Simulation summary

Ga3Co4Mn (space group Pmmm) | PET-OMat-S (machine-learned potential) | energy of formation: -0.24 eV/atom
Sn3WS6Se2 (space group Pm) | r²SCAN+rVV10 (remark: doubtful: it includes the strain energy of another functional's geometry) | energy of formation: -0.51 eV/atom
Cd2SrN2 (space group P-3m1) | RPA@r²SCAN | energy of formation: -0.09 eV/atom
GaYZnSe2Te2 (space group C2) | DFT-LDA (remark: doubtful: it includes the strain energy of another functional's geometry) | energy of formation: -0.76 eV/atom
Bi4Ag2Ba (space group Cmmm) | rev-vdW-DF2 | energy of formation: -0.19 eV/atom
Ni4PdPt2 (space group C2/m), spins ferromagnetic | WC (remark: doubtful: it includes the strain energy of another functional's geometry) | energy of formation: -0.01 eV/atom
Al2Ga2As3Sb (space group P3m1) | AM05 | energy of formation: -0.28 eV/atom
niobium(IV) sulfide (space group P6_3mc) | BEEF-vdW | energy of formation: -1.06 eV/atom; vs experiment: NbS2 (phase not stated): formation enthalpy -356 kJ/mol (298.15 K)
Hf4Zr2GaBi2 (space group Amm2) | r2SCAN meta-GGA | energy of formation: -0.43 eV/atom
CrVAs2 (space group Pmc2_1) | DFT (PBEsol) | energy of formation: -0.38 eV/atom
MoAl (space group C2/m) | DFT-LDA (remark: doubtful: it includes the strain energy of another functional's geometry) | energy of formation: -0.13 eV/atom
verbeekite (palladium diselenide) | PET-OMAD-S (machine-learned potential) (remark: doubtful: it includes the strain energy of another functional's geometry) | energy of formation: -0.32 eV/atom
C3H12AlN (space group R3m) | DFT-LDA (remark: doubtful: it includes the strain energy of another functional's geometry) | energy of formation: -0.20 eV/atom
Hf6SiAs2 (space group P3) | r2SCAN meta-GGA | energy of formation: -0.82 eV/atom
RhSeSO8 (space group Cm) | MACE-MPA-0+D3(BJ) (machine-learned potential) (remark: doubtful: it relaxed to a cell whose proportions differ from the given one's by over 8%) | energy of formation: -0.92 eV/atom
SrCu3Sn4O12 (space group Im-3) | DFT-LDA (remark: doubtful: it includes the strain energy of another functional's geometry) | energy of formation: -1.75 eV/atom